[B(OH)F2-OSiH3]⁻ + HF2⁻ reaction (B–O bond cleavage, aqueous, cluster model of borosilicate glass), 3 further explicit waters, etchant at 1 mol/L, an alternative to the lowest path found, dissociative path; PBE0-D3(BJ)/SMD//B3LYP-D4 (remark: this method missed its lab check; continuum solvation is poor at so high a charge); Gibbs energy barrier at 25 °C (largest rise from the reactants or any minimum reached first): 91.9 kJ/mol